{"formula": "NbRhAu", "sg": "I4mm", "xc": "GGA-PBEsol", "formation energy [eV/atom]": -0.33}